Computed values

compound & symmetry & case & functional & remark & formation energy [eV] \\
\hline
CoPS & Pmn21 & neutral Co-on-S antisite, 24-atom cell, from the pure elements & MACE-MPA-0 (machine-learned potential) & - & 2.46 \\
Sn$_4$Si$_3$Ge$_5$ & #156 & neutral Si antisite on the Sn site (site 4 of 4), 36-atom cell, from the pure elements & r2SCAN+D3(BJ) & doubtful: it includes the strain energy of another functional's geometry & 0.04 \\
BaMgSi & Pnma & neutral Si vacancy, 24-atom cell, from the pure elements & SevenNet-l3i5 (machine-learned potential) & - & 1.08 \\
Na$_2$FeSe$_2$ (sodium iron selenide) & #72 & neutral Fe self-interstitial, 30-atom cell, from the pure elements & LDA & not the ground state; doubtful: it includes the strain energy of another functional's geometry & 2.38 \\
Al$_3$GaPSb$_3$ & #160 & neutral P antisite on the Al site (site 2 of 3), 32-atom cell, from the pure elements & HSE06 & doubtful: it includes the strain energy of another functional's geometry & 2.18 \\
Y3Sc5N8 & Pm & neutral Sc vacancy (site 1 of 5), 32-atom cell, from the pure elements & r2SCAN & - & 10.47 \\
Ti$_2$CoNi$_2$Si$_{10}$ (titanium cobalt nickel silicide) & #166 & neutral Si-site vacancy (next to 3 Ni, 6 Si and 1 Ti), 45-atom cell, from the pure elements & LDA & doubtful: it includes the strain energy of another functional's geometry & 2.02 \\
Pt3In & P63/mmc & neutral In vacancy, 24-atom cell, In-rich & HSE06 & doubtful: it includes the strain energy of another functional's geometry & 3.99 \\
BiSnSbTe$_4$ & - & neutral Sn-site vacancy (site 2 of 2) in a sheet, 28-atom cell, from the pure elements & BLYP & doubtful: it includes the strain energy of another functional's geometry & 1.32 \\
Li$_2$MgMnF$_6$ (lithium magnesium manganese fluoride) & #146 & neutral Mg antisite on the Mn site, 40-atom cell, from the pure elements & r2SCAN+rVV10 & - & -2.80 \\
Ba$_2$Ag$_2$Se$_3$ (barium silver selenide) & #2 & neutral Ag antisite on the Se site (4-fold site), 28-atom cell, from the pure elements & PBEsol & - & 3.28 \\
Hf$_2$Zr$_2$MoC$_5$ (hafnium zirconium molybdenum carbide) & #160 & neutral Hf-site vacancy (site 1 of 2), 30-atom cell, from the pure elements & r2SCAN & doubtful: the cells may differ in a second way, such as a distortion that only some of them made, so their differences needn't come from the stated change & 9.54 \\
Zn$_5$Hg$_2$S$_4$Se$_3$ & #8 & neutral Hg-site vacancy (next to 1 S and 3 Se), 42-atom cell, from the pure elements & r2SCAN+D4+SOC & doubtful: it includes the strain energy of another functional's geometry & 1.50 \\
HfZrTiTe$_6$ (hafnium zirconium titanium telluride) & #156 & neutral Zr self-interstitial, 36-atom cell, from the pure elements & optB88-vdW & doubtful: it includes the strain energy of another functional's geometry & -0.44 \\
Na$_2$TiF$_6$ (sodium titanium fluoride) & #162 & neutral Ti antisite on the Na site, 27-atom cell, from the pure elements & r2SCAN & doubtful: the run may have ended in a false, metastable or unconverged electronic or spin state & 0.65 \\
Sc2GeSb2Te7 & P-3m1 & neutral O interstitial, 36-atom cell, from the pure elements & rVV10 & - & -3.09 \\
NaLaNiWO6 & P21/m & neutral O vacancy (site 2 of 4), 40-atom cell, from the pure elements & r2SCAN & doubtful: it includes the strain energy of another functional's geometry & 5.44 \\
Fe-Co-Pt-Ni compound Fe$_6$CoPtNi$_4$ & #8 & neutral Fe-site vacancy (site 3 of 6), 36-atom cell, from the pure elements & HSE06 & doubtful: it includes the strain energy of another functional's geometry & 1.14 \\
HfZrSn$_2$S$_8$ (hafnium zirconium tin sulfide) & #12 & neutral S-site vacancy (next to 1 Hf, 1 Sn and 1 Zr), 24-atom cell, from the pure elements & vdW-DF3-opt1 & doubtful: it includes the strain energy of another functional's geometry & 1.72 \\
Sr2IrAuIn4 & Amm2 & neutral Ir vacancy, 32-atom cell, from the pure elements & rev-vdW-DF2 & - & 0.63 \\
ceria (CeO$_2$) & #225 & neutral Ce self-interstitial, 24-atom cell, O-rich & r2SCAN & - & 13.23 \\
TaW4Mo & P-3m1 & neutral W-on-Ta antisite, 36-atom cell, from the pure elements & PBEsol & - & 0.37 \\
Cu$_7$P (copper phosphide) & #225 & neutral H interstitial, 32-atom cell, Cu-rich & HSE06 & doubtful: it includes the strain energy of another functional's geometry & 0.51 \\
Ir-Al compound Ir$_2$Al$_3$ & #164 & neutral Al-site vacancy (6-fold site), 45-atom cell, Al-rich & PBEsol & - & 3.22 \\
SrVNiAs$_2$ (strontium vanadium nickel arsenide) & #119 & neutral vanadium-site vacancy, 25-atom cell, from the pure elements & PBEsol & - & 0.48 \\
Sc-Co-Zn compound ScCo$_4$Zn & #216 & neutral Co antisite on the Sc site, 24-atom cell, from the pure elements & PET-OMat-S (machine-learned potential) & - & 2.27 \\
CaNiRuGe$_2$ (calcium nickel ruthenium germanide) & #119 & neutral Ni antisite on the Ge site, 25-atom cell, from the pure elements & HSE06 & doubtful: it includes the strain energy of another functional's geometry & 2.22 \\
Cd7S3SeTe3 & R3m & neutral Te vacancy (site 1 of 3), 42-atom cell, from the pure elements & MACE-MPA-0+D3(BJ) (machine-learned potential) & - & 1.79 \\
NaZnP (sodium zinc phosphide) & #194 & neutral Zn antisite on the Na site, 24-atom cell, from the pure elements & optB88-vdW & doubtful: it includes the strain energy of another functional's geometry & 2.41 \\
Zr$_3$TaS$_8$ (zirconium tantalum sulfide) & #166 & neutral S-site vacancy (next to 1 Ta and 2 Zr), 24-atom cell, from the pure elements & HSE06+D3(BJ) & doubtful: it includes the strain energy of another functional's geometry & 4.23 \\
Ca-Au-Ag-In compound CaAuAgIn & #216 & neutral Ca-site vacancy, 32-atom cell, from the pure elements & PET-OMat-S (machine-learned potential) & - & 1.00 \\
Mg-Zr-Ir compound Mg$_3$ZrIr$_4$ & #123 & neutral Zr antisite on the Mg site (site 1 of 3), 32-atom cell, from the pure elements & OFR2 & doubtful: it includes the strain energy of another functional's geometry & -1.95 \\